DFT results

MnAlF5 (space group Cmcm), (001) face, terminated by a half layer of Mn over 2 F, from the bulk band edges; r2SCAN+U; E_vac − E_VBM: 7.59 eV
monoclinic ZrO2, germanium dopant on a zirconium site neighboring interstitial fluorine; PBE0 (remark: Ge_Zr–F_i can rearrange into a lower defect); E(−/0) - E_VBM: 2.00 eV; E(3−/−) - E_VBM: 4.24 eV
GaTeF (space group Pm), cobalt dopant on a gallium site, site 1b at 0.14 0.5 0.52, in the growth that favours it most; r2SCAN+rVV10 with HSE06 band edges; energy of defect formation with the Fermi level at the gap centre: 1.08 eV
4H-SiC (space group P63mc), Pb on C's site, site 2b at 1/3 2/3 0.44; DD-RSH-CAM; ZPL energy for electron capture by the +1 charge state: 2.10 eV; lattice reorganization energy λ (e⁻ capture, initial q = +1): 0.37 eV; mean energy of the phonons coupled to electron capture by a center of charge +1: 82 meV; lower-bound estimate of the Huang–Rhys parameter S for electron trapping in charge state +1: 4.5; classical nonradiative multiphonon (NMP) barrier for electron capture in charge state +1: 2.04 eV; free-to-bound emission peak (radiative electron capture, initial q = +1): 1.73 eV
Ga0.1In0.9TaO4 (space group P2/c), disordered solid solution; r2SCAN meta-GGA; E_form: -2.63 eV/atom
Pb4BiO4(PO4) (space group P-1); r2SCAN+rVV10; E_above_hull: 0.0 meV/atom; cohesive energy E_c: 4.64 eV/atom; density: 8.58 g/cm^3; formation energy per atom including spin-orbit coupling: -1.583 eV/atom
ScIn(BO3)2 (space group R-3), vacant indium site, in the growth that favours it most; r2SCAN with HSE06 band edges (remark: further charges may be stable); formation energy at the VBM for charge state +1: 6.76 eV; formation energy at the VBM for charge state 0: 7.85 eV; formation energy at the VBM for charge state -1: 9.41 eV; formation energy at the VBM for charge state -2: 9.63 eV; formation energy at the VBM for charge state -3: 11.86 eV
diamond (C), substitutional arsenic neighboring substitutional oxygen; HSE06 hybrid DFT (remark: As_C–O_C(0) has rearranged away from the named sites); net magnetic moment of the defect with charge 0: 1 μ_B
cubic Laves phase LaAl2 (space group Fd-3m), (110) face, terminated by a half layer of Al over LaAl; r2SCAN meta-GGA; change in distance of the outermost Al atoms from the slab midplane on relaxation: -0.28 angstrom
Mg3Nb2O8 (space group Cmce), antisite niobium on the magnesium sublattice, site 4a at 0 0 0; DD-RSH-CAM; E(2+/3+) - E_VBM: 2.98 eV; E_CBM - E(2+/3+): 4.97 eV; E(+/2+) - E_VBM: 4.34 eV; E_CBM - E(+/2+): 3.61 eV; E(0/+) - E_VBM: 5.78 eV; E_CBM - E(0/+): 2.17 eV
Cu2GaSe2S (space group Cc), (010) face, terminated by GaSeS over Cu; r2SCAN meta-GGA; electron work function: 5.32 eV
tetragonal rutile SnO2, arsenic dopant on a tin site; r2SCAN with HSE06 band edges; E_CBM - E(0/+): 0.02 eV
CaY2O4 (space group Fd-3m), (311) face, terminated by a half layer of Y over 3 O; r2SCAN meta-GGA; offset of occupied surface levels above the VB edge: 1.20 eV; energy of the lowest unoccupied surface state below the CBM: 1.69 eV; isotropic part of the surface stress tensor (positive for tension): 0.6 N/m
Cu0.25Ag0.75GaS2 (space group I-42d), disordered solid solution; r2SCAN meta-GGA; average copper–sulfur nearest-neighbour (NN) separation: 2.34 angstrom; average silver–sulfur nearest-neighbour (NN) separation: 2.54 angstrom
baddeleyite-type HfO2, vacant hafnium site neighboring interstitial lithium; HSE06 hybrid DFT (remark: the host may rearrange around v_Hf–Li_i(+2); a lower state of v_Hf–Li_i(+2) may be missing; v_Hf(+1) can rearrange into a lower defect; the host may rearrange around v_Hf(+1); a lower state of v_Hf(+1) may be missing); E_b for Va(Hf)• + Li(i)• ⇌ (Va(Hf)-Li(i))•• (positive if bound): 1.59 eV
Pt2B (space group P63/mmc), (10-10) surface, ending in Pt2B over Pt2B; r2SCAN meta-GGA; change in distance of the outermost Pt atoms from the slab midplane on relaxation: -0.18 angstrom; change in distance of the outermost B atoms from the slab midplane on relaxation: -0.28 angstrom
Zn2Si2SbAs3 (space group C2), terbium dopant on a zinc site; HSE06 hybrid DFT (remark: 4f levels left out); E(0/+) - E_VBM: 1.27 eV; E_CBM - E(0/+): 0.11 eV; E(−/0) - E_VBM: 1.35 eV; E_CBM - E(−/0): 0.03 eV
AlH2P3O10·2H2O (space group P2/c), (100) face, terminated by H over a half layer of O, H, H, a half layer of O and P, from the bulk band edges; HSE06 hybrid DFT; E_vac − E_CBM: 0.10 eV
Y3Ag2Zn9 (space group Immm), (100) face, terminated by Y3Ag2Zn9 over Y3Ag2Zn9; r2SCAN meta-GGA; E_surf: 1.30 J m⁻²
InGaZnO4 (space group P2/m), Mg on Zn's site next to N on O's site, an ordered alloy; HSE06 hybrid DFT (remark: Mg_Zn–N_O(+5) has rearranged away from the named sites; Mg_Zn–N_O(+5) may not be converged; shallow levels aren't counted); highest stable charge state q_max: 5 e
Fe(TeO3)F (space group P2_1/c), (001) face, terminated by O over Te; r2SCAN+U; calculated surface band gap: 2.55 eV
LaMg2 (space group P6_3/mmc), (10-11) face, terminated by a half layer of Mg over 2 Mg; r2SCAN meta-GGA; E_surf: 0.87 J m⁻²
AgZn2InTe4 (space group I-42m), antisite zinc on the indium sublattice, in the growth that favours it most; r2SCAN+rVV10 with HSE06 band edges; energy of defect formation with the Fermi level at the gap centre: -0.01 eV
BaBPO5 (space group P3_221), oxygen interstitial, in the growth that favours it most; r2SCAN with HSE06 band edges; formation energy at the VBM for charge state +1: 1.95 eV; formation energy at the VBM for charge state 0: 2.62 eV; formation energy at the VBM for charge state -1: 5.75 eV; formation energy at the VBM for charge state -2: 8.59 eV